Computed values

Compound  System  Method  avg. d(Sr–O_phosphoryl) [Å]  d<sub>avg</sub>(Sr–OH₂) [Å]  Number of hydrogen bonds accepted from the solute by outer-shell water molecules  Count of accepted hydrogen bonds from outer-sphere water
aqueous [Sr(H2PO4)(H2O)7]⁺  square antiprismatic, singlet, ligand bound by 1 phosphoryl O, protonated at phosphoryl O ×2; ligand, in any protonation state: phosphate  B3LYP-D4/C-PCM with 12 explicit outer waters  2.593  2.672  13  4